Computed values

At the SevenNet-0 (machine-learned potential) level, Mg8La [I4/mmm] (remark: doubtful: it relaxed to a cell whose proportions differ from the given one's by over 8%) shows a K0 of 37 GPa. According to HSEsol+SOC, a 2D form of Sr2TeBr2 [R-3m] (1L nanosheet) has a VBM depth below vacuum of 6.15 eV. According to r2SCAN+SOC, a hafnium substitutional on niobium (Hf_Nb) in Nb4N5 [I4/m] (1-in-16 replacement) has a DOS near EF (about ±0.4 eV) of 0.207 states/eV per atom. According to HSE06+D3(BJ), Ce substituting for Hf in HfSe3 [P21/m] (1 in 8) (remark: doubtful: it includes the strain energy of another functional's geometry) has a substitutional energy of -0.62 eV. According to HSE06, AgCdInSe3 [Cm] has a volume per atom of 28.6 Å³ per atom. At the PBEsol level, K2CdSnS4 [I-42m] (remark: without LO-TO splitting) shows a highest optical phonon frequency at Γ of 346 cm⁻¹. At the PBEsol+DMFT level, Cu substituting for Zn (6-fold site) in NiZn2O4 [Imma] (1 in 8) shows a largest lasting magnetic moment of any d shell in the paramagnetic regime of 1.673 μB and a max. instantaneous d moment of 1.760 μB. According to r2SCAN, Tl3AsSeS2 [Cm] has a ⟨dNN⟩ for Se of 2.420 Å and a ⟨dNN⟩ for S of 2.248 Å. At the HSE06 level, Mg3ZnSi4N8 [C2] shows a calculated band gap Eg of 4.57 eV. At the WC level, a nitrogen substitutional on oxygen (N_O) in Hf3ZrO [Pm-3m] (x_N = 25%) shows a DOS near EF (about ±0.4 eV) of 0.767 states/eV per atom. At the r2SCAN+rVV10 level, a cadmium substitutional on zinc (Cd_Zn) in rock-salt ZnO [Fm-3m] (1-in-16 replacement) shows a substitutional energy of 1.07 eV. At the PBEsol level, a sulfur substitutional on selenium (S_Se) (site 3 of 3) in In6GaTe4Se3 [Cm] (1-in-9 replacement) shows a substitutional energy of 0.04 eV. According to r2SCAN, the (110) surface of HfTiTaPd [P4mm] (11.4 Å film) has a γ_surf of 2.13 J/m^2. According to r2SCAN, Cu4Al2InBS8 [C2] has an electron effective mass of 0.25 m_0. According to HSE06, the LaZnAsN(11-20) surface [P63mc] (d_slab = 4.0 Å) has a calculated band gap Eg of 0.00 eV. At the HSE06 level, Nb8Fe2PdSb4 [C2] shows a DOS near EF (about ±0.4 eV) of 0.420 states/eV per atom. According to rVV10, a sheet of ZrPt2S2Se4 [Cm] (4 layers) has a cleavage energy Ecl of 0.47 J/m^2. At the r2SCAN+rVV10 level, a neutral boron vacancy defect (Vac_B) (site 3 of 3) in Ta3W3B4 [C2] (30-atom supercell, referenced to the pure elements) (remark: doubtful: it includes the strain energy of another functional's geometry) shows a formation enthalpy of 2.39 eV. At the PBEsol level, a sodium substitutional on cadmium (Na_Cd) in CdIn2O4 [I41/amd] (1-in-4 replacement) shows a net spin magnetisation per cell of 1 μB and a maximum local spin moment of 0.120 μB. According to r2SCAN, a neutral scandium vacancy defect (Vac_Sc) (site 2 of 2) in YSc4AlN6 [C2/m] (36-atom supercell, referenced to the pure elements) has a formation enthalpy of 9.61 eV. According to PET-OMat-S+D3(BJ) (machine-learned potential), ZnIn2Se4 [P3m1] has a c44 of 8.86 GPa and a ν (Hill average) of 0.340. At the LDA level, Ba3In2AsP3 [Cm] (remark: doubtful: it includes the strain energy of another functional's geometry) shows an enthalpy of formation of -0.83 eV atom⁻¹. At the PBEsol level, a cesium substitutional on barium (Cs_Ba) in laurionite-type BaHOI (x_Cs = 12.5%) shows a calculated largest Eg near the Fermi energy of 3.893 eV and a calculated energy gap between occupied and unoccupied states of 0.000 eV. According to PBEsol, Cs2HfBrCl4I [I4mm] (remark: doubtful) has an electron effective mass of 1.56 m_0. According to HISS, the (11-20) surface of CdHgZn3Te5 [R3m] (6.6 Å film) has a calculated band gap Eg of 2.44 eV. At the PBEsol level, BaSrPt [F-43m] shows an enthalpy of formation of -0.57 eV atom⁻¹. At the r2SCAN level, a neutral cobalt-on-platinum antisite defect (Co_Pt) (next to 4 Co, 6 Ni and 2 Pt) in Co2Pt3Ni4 [C2/m] (supercell size: 36 atoms) shows a DOS near EF (about ±0.4 eV) of 0.881 states/eV per atom, a spin polarisation in the vicinity of the Fermi level of -67.09 %, a net spin magnetisation per cell of 34.04 μB and a maximum local spin moment of 2.076 μB. At the PBEsol level, neutral nitrogen in an interstitial position (N_i) in Ca2PtNi3 [R-3m] (24-atom supercell, referenced to the pure elements) shows a formation enthalpy of -0.64 eV. At the HSE06 level, CsNbCl6 [R-3m] shows a calculated largest Eg near the Fermi energy of 3.146 eV and a calculated energy gap between occupied and unoccupied states of 3.146 eV. At the MACE-MPA-0 (machine-learned potential) level, TiTaNi2Al3Si [Pmm2] shows a Hill-averaged shear modulus GH of 58.56 GPa, a Young's modulus (Voigt–Reuss–Hill average) of 156.4 GPa, a Γ-point frequency of the computational cell's topmost phonon branch of 375.1 cm⁻¹, a ν (Hill average) of 0.335, a polycrystalline longitudinal sound velocity of 5.937 km s⁻¹ and a S-wave velocity of the polycrystalline material of 2.956 km s⁻¹. At the PBEsol+DMFT level, Ni5PdFe2 [I4/mmm] shows a largest lasting magnetic moment of any d shell in the paramagnetic regime of 2.640 μB and a max. instantaneous d moment of 2.828 μB. At the HSE12+SOC level, the Nb3VN4(11-20) surface [P3m1] (d_slab = 6.2 Å) shows a conduction band minimum below the vacuum level of 3.58 eV.